(101) face of alpha-cristobalite SiO2 carrying 4.9 hydroxyls per square nanometre as single silanols, C atom (in C5H9N2, which has no bond to the surface; bonded to 3 H and N; one of 2 alike) of reacted 1,3-dimethylimidazol-2-ylidene (turned into C5H9N2 (with H from the slab, with no bond to the surface)), surface coverage 0.61 nm⁻² / HSE06 ΔSCF on r2SCAN+rVV10 geometries (remark: not checked against measurements; other products may be lower) / core-level C 1s binding-energy shift (relative to C bonded to 3 H and N in gaseous IMe) 0.73 eV